DFT results

- AlTiN2 in No. 141, V_N–O complex: r2SCAN (remark: not checked against measurements) log10 of the vacancy-to-host-atom ratio at which half of the oxygen is trapped at 100 °C -86.8, log10 of the vacancy-to-host-atom ratio at which half of the oxygen is trapped at 400 °C -48.2, log10 of the vacancy-to-host-atom ratio at which half of the oxygen is trapped at 800 °C -30.3
- CoAl in Pm-3m, O trapped at a vacancy of Al: RPBE on rescaled r²SCAN geometries (remark: not checked against measurements; run without spin, though r2SCAN would give the crystal moments; run without spin, though it lies lower with spin) log10 of the vacancy-to-host-atom ratio at which half of the oxygen is trapped at 100 °C -25.2, log10 of the vacancy-to-host-atom ratio at which half of the oxygen is trapped at 400 °C -14.3, log10 of the vacancy-to-host-atom ratio at which half of the oxygen is trapped at 800 °C -9.3
- NbAl3 in I4/mmm, O trapped at a vacancy of Al, the lowest of the inequivalent Al sites: r²SCAN+rVV10 on rescaled r²SCAN geometries (remark: not checked against measurements; includes the vacancy's move to another kind of site) log10 of the vacancy-to-host-atom ratio at which half of the oxygen is trapped at 100 °C -9.1, log10 of the vacancy-to-host-atom ratio at which half of the oxygen is trapped at 400 °C -5.4, log10 of the vacancy-to-host-atom ratio at which half of the oxygen is trapped at 800 °C -3.7
- Rh in No. 225, O at a vacancy trap site: RPBE on rescaled r²SCAN geometries (remark: not checked against measurements) log10 of the vacancy-to-host-atom ratio at which half of the oxygen is trapped at 100 °C -21.6, log10 of the vacancy-to-host-atom ratio at which half of the oxygen is trapped at 400 °C -12.4, log10 of the vacancy-to-host-atom ratio at which half of the oxygen is trapped at 800 °C -8.2